1. Pt3Cu (P4/mmm), (110) surface, 9.7 Å film: DFT (r2SCAN) average distance from each atom to its closest neighbor 2.651 angstrom, separation of the film's two opposite outermost atomic planes 7.678 angstrom, shortest interatomic distance 2.609 angstrom
2. AlCuW (0001) surface (#151), film thickness 8.5 Å: DFT (r2SCAN) average distance from each atom to its closest neighbor 2.555 angstrom, separation of the film's two opposite outermost atomic planes 6.766 angstrom, shortest interatomic distance 2.474 angstrom
3. TlSbO$_{4}$ (100) surface (#65), film thickness 10.3 Å: DFT (r2SCAN) average distance from each atom to its closest neighbor 2.016 angstrom, separation of the film's two opposite outermost atomic planes 9.705 angstrom, shortest interatomic distance 1.913 angstrom
4. AgFeY$_{3}$ (010) surface (#11), film thickness 7.6 Å: DFT (r2SCAN) average distance from each atom to its closest neighbor 2.592 angstrom, separation of the film's two opposite outermost atomic planes 5.920 angstrom, shortest interatomic distance 2.224 angstrom
5. YCuP, (11-20) film, about 8 Å thick (on the ordered crystal's own axes), with Ag for the outermost Cu: DFT (PBEsol) average distance from each atom to its closest neighbor 2.462 angstrom, vertical height h between the lowest and highest atoms 6.801 angstrom, distance from a substituent to the closest unsubstituted atom of the slab 2.453 angstrom
6. Mo$_{4}$W$_{2}$TaTi$_{2}$ (001) surface (#12), film thickness 20.1 Å: DFT (r2SCAN) average distance from each atom to its closest neighbor 2.678 angstrom, separation of the film's two opposite outermost atomic planes 17.93 angstrom, shortest interatomic distance 2.599 angstrom
7. AlAuTa$_{2}$ (110) surface (#99), film thickness 10.1 Å: DFT (r2SCAN) average distance from each atom to its closest neighbor 2.734 angstrom, separation of the film's two opposite outermost atomic planes 8.260 angstrom, shortest interatomic distance 2.675 angstrom
8. Ir$_{3}$Ru (11-20) surface (#166), film thickness 8.1 Å: DFT (r2SCAN) average distance from each atom to its closest neighbor 2.586 angstrom, separation of the film's two opposite outermost atomic planes 6.541 angstrom, shortest interatomic distance 2.550 angstrom
9. ZnCd$_{2}$S$_{2}$Te (11-20) surface (#156), film thickness 10.4 Å: DFT (r2SCAN) average distance from each atom to its closest neighbor 2.473 angstrom, separation of the film's two opposite outermost atomic planes 9.607 angstrom, shortest interatomic distance 2.303 angstrom
10. ordered Cd$_{0.2}$Hg$_{0.4}$Zn$_{0.4}$Te (010) surface (#160), film thickness 8.9 Å: hybrid DFT (HSE06) average distance from each atom to its closest neighbor 2.689 angstrom, separation of the film's two opposite outermost atomic planes 7.559 angstrom, shortest interatomic distance 2.605 angstrom
11. ZnCu$_{2}$Au (110) surface (#25), film thickness 8.7 Å: DFT (r2SCAN) average distance from each atom to its closest neighbor 2.545 angstrom, separation of the film's two opposite outermost atomic planes 6.793 angstrom, shortest interatomic distance 2.486 angstrom
12. Rh$_{5}$ZrSc$_{4}$ (110) surface (#123), film thickness 4.5 Å: DFT (r2SCAN) average distance from each atom to its closest neighbor 2.651 angstrom, separation of the film's two opposite outermost atomic planes 2.389 angstrom, shortest interatomic distance 2.646 angstrom
13. Co$_{4}$TaTi$_{5}$ (110) surface (#123), film thickness 4.2 Å: DFT (r2SCAN) (remark: doubtful) average distance from each atom to its closest neighbor 2.397 angstrom, separation of the film's two opposite outermost atomic planes 2.171 angstrom, shortest interatomic distance 2.335 angstrom
14. GaO (001) surface (#92), film thickness 9.0 Å: DFT (r2SCAN) average distance from each atom to its closest neighbor 1.827 angstrom, separation of the film's two opposite outermost atomic planes 8.465 angstrom, shortest interatomic distance 1.773 angstrom
15. Rh$_{3}$Fe$_{2}$Cr (010) surface (#65), film thickness 16.8 Å: DFT (PBEsol) (remark: doubtful) average distance from each atom to its closest neighbor 2.550 angstrom, separation of the film's two opposite outermost atomic planes 14.99 angstrom, shortest interatomic distance 2.515 angstrom
16. Au$_{5}$Sc, thin film exposing the (010) face, roughly 8 Å in thickness, outermost Au sites occupied by Ni: DFT (PBEsol) average distance from each atom to its closest neighbor 2.493 angstrom, vertical height h between the lowest and highest atoms 5.648 angstrom, distance from a substituent to the closest unsubstituted atom of the slab 2.488 angstrom